Calculated properties

Compound, Symmetry, Functional, Energy of formation [eV per atom]
CsBeBr3, Cmc21, DFT (PBEsol), -1.52